Formula & Case & Functional & W-As distance at the transition state (a bond that the reaction forms) [Å] & F-In distance at the transition state (a bond that the reaction forms) [Å] & W-F distance at the transition state (a bond that the reaction breaks) [Å] & Lower bound on the transition state's imaginary frequency [cm-1] \\
\hline
bare InAs(110) & reaction WF6 → WF5* + F* (dissociative adsorption), 1.57 nm² cell & r2SCAN+rVV10 & 2.56 & 2.02 & 3.08 & 86 \\